Simulation summary

Pt2Ni2GeSi3 (space group Pm) / PET-OMat-S (machine-learned potential) / Hill-averaged shear modulus G$_{H}$: 65.09 GPa / polycrystalline Young's modulus (Hill): 172.0 GPa / Voigt-Reuss-Hill Poisson ratio ν$_{VRH}$: 0.321 / longitudinal wave speed c$_{L}$ in a polycrystal: 5.034 km s⁻¹ / transverse acoustic velocity v$_{T}$ in polycrystalline form: 2.584 km s⁻¹ / Θ$_{D}$ (elastic): 356.3 K
Co$_{12}$Lu$_{2}$As$_{7}$ (space group P$\bar{6}$) / DFT-PBE / unit cell dimension a: 9.333 Å / c-axis lattice parameter: 3.690 Å
Nb$_{3}$VHf$_{2}$N$_{6}$ (space group P3m1) / MACE-MPA-0 (machine-learned potential) / formation energy: -1.25 eV/atom
Ni (space group Fm-3m), +1.6% uniaxial strain along [001], other dimensions held / DFT-PBEsol / density of states N(E) averaged over approximately E$_{F}$ ± 0.2 eV: 1.679 states/eV per atom / mean carrier speed at the Fermi energy: 2.808 10⁵ m/s / near-E$_{F}$ spin polarization: -79.69 % / maximum spin magnetic moment on a single atom: 0.632 μ_B / strain energy per atom: 2.398 meV/atom / uniaxial stress (+ tensile, − compressive): 4.846 GPa; vs observed: unstrained Ni (fcc, Fm-3m): ordered moment 0.6 μB (for Ni, 0 K, neutron diffraction)
Mo$_{2}$NbZr (space group P2/m) / DFT-r2SCAN / density of states N(E) averaged over approximately E$_{F}$ ± 0.2 eV: 1.054 states/eV per atom
Nb$_{2}$Ta$_{3}$TiC$_{3}$ (space group Cm) / DFT-PBEsol / density of states N(E) averaged over approximately E$_{F}$ ± 0.2 eV: 0.325 states/eV per atom
MgHf2O5 (space group Cmcm) / MACE-MPA-0 (machine-learned potential) / formation energy: -3.48 eV/atom
CoRuMoNb (space group Pmmm), +2.4% (001) biaxial strain / DFT-PBE (remark: doubtful) / strain energy per atom: 9.998 meV/atom
tin carbide (space group P6$_{3}$mc) / rSCAN / theoretical band-gap energy: 1.18 eV
Ru$_{3}$WO$_{8}$ (space group P2/m), +3% (001) biaxial strain / DFT-r2SCAN / longest O–neighbour distance in the first coordination sphere: 2.085 Å / ε$_{zz}$ (z normal to the (001) plane): -4.492 %
Nb$_{2}$SrPbO$_{6}$ (space group P4/mmm) / DFT-PBE / formation energy: -2.42 eV/atom
NiCo$_{4}$Fe$_{5}$ (space group P4/mmm), +1% (001) biaxial strain / DFT-PBEsol / unit cell dimension a: 2.847 Å / c-axis lattice parameter: 13.62 Å / ρ: 8.624 g/cm³ / mean nearest-neighbour distance: 2.427 Å / shortest bond length from Co to its first coordination sphere: 2.416 Å / longest Co–neighbour distance in the first coordination sphere: 2.847 Å
ordered Ga$_{0.5}$Al$_{0.5}$As (space group Cm), [100] axis strained uniaxially by +0.8% / HSE06@PBE / theoretical smallest valence-to-conduction band gap at the same k-point: 1.830 eV
ordered Zn$_{0.5}$Cd$_{0.5}$Ga$_{2}$O$_{4}$ (space group F$\bar{4}$3m), -1.5% (001) biaxial strain / DFT-PBEsol / cell volume per atom: 10.9 Å^3/atom
rhombohedral BaTiO3 (space group R3m), +1.6% uniaxial strain along [0001] / DFT-PBEsol / strain energy per atom: 2.123 meV/atom / uniaxial stress (+ tensile, − compressive): 3.524 GPa
BaPbTi2O6 (space group Pmm2) / PBEsol+U (remark: doubtful) / effective mass of electrons: 0.76 m₀
xenotime yttrium phosphate (space group I4$_{1}$/amd) / SevenNet-l3i5 (machine-learned potential) / formation energy: -3.03 eV/atom
Cd4TeS3 (space group P-43m) / PET-MAD-S 1.6+D3(BJ) (machine-learned potential) / cell volume per atom: 27.2 Å^3/atom
ordered Hf$_{0.5}$Zr$_{0.5}$Se$_{1.5}$Te$_{0.5}$ (space group P2$_{1}$/m) / PBE+D3(BJ) / unit cell dimension a: 9.030 Å / unit-cell parameter b: 3.754 Å / c-axis lattice parameter: 9.036 Å / ρ: 6.885 g/cm³ / mean nearest-neighbour distance: 2.697 Å / interaxial angle β in the conventional cell: 92.63 deg
Sn$_{2}$WZrSe$_{4}$S$_{4}$ (space group C2/m), +1.5% (100) biaxial strain / MACE-MPA-0 (machine-learned potential) / strain energy per atom: 2.432 meV/atom / average in-plane normal stress (+ tensile, − compressive): 1.001 GPa
B2 FeCo / DFT-PBEsol / net spin moment: 2.29 μB per atom; vs observed: saturation moment per atom 2.4 μB (nearly complete atomic order)
Al$_{5}$Ni$_{2}$ (space group R$\bar{3}$m), +0.8% (0001) biaxial strain / DFT (LDA) / ε$_{zz}$ (z normal to the (0001) plane): -0.407 %
Ti2S3Se (space group P3m1), on the lattice of Mo2S3Se / PBE+D3(BJ) / mean nearest-neighbour distance: 2.410 Å / Ti-site bond length averaged over the 6 nearest neighbours: 2.427 Å
AlTi$_{4}$N$_{3}$ MAX phase / DFT-PBEsol / unit cell dimension a: 2.964 Å / c-axis lattice parameter: 23.27 Å / ρ: 4.886 g/cm³ / mean nearest-neighbour distance: 2.165 Å; vs observed: a = 2.98, c = 23.37 Å (MAX phase), density 4.76 g/cm³ (theoretical density from lattice parameters)
alpha-sodium molybdate, [001] axis strained uniaxially by +1% / DFT-r2SCAN (remark: doubtful) / effective mass of electrons: 4.87 m₀
antifluorite potassium sulfide / DFT-PBE / bulk modulus B: 18 GPa
Al$_{2}$YSc$_{2}$N$_{5}$ (space group C2/m) / PW91 / theoretical band-gap energy: 0.65 eV
AlWN (space group P4/nmm) / DFT-r2SCAN (remark: doubtful: it includes the strain energy of another functional's geometry) / formation energy: -0.13 eV/atom
TaCu (space group Pm-3m), started as P4/mmm / DFT-r2SCAN / formation energy: 0.20 eV/atom
Al$_{3}$Ga$_{2}$ScN$_{6}$ (space group P3m1) / DFT-PBEsol / directionally averaged hole effective mass (harmonic mean): 0.927 m₀
AlB$_{3}$N$_{2}$As$_{2}$ (space group Cm) / PET-MAD-S 1.6 (machine-learned potential) / lowest zone-center optical phonon frequency (negative if imaginary): -120.9 cm-1
TiGaO$_{3}$ (space group Pm$\bar{3}$m) / DFT-PBE / formation energy: -1.92 eV/atom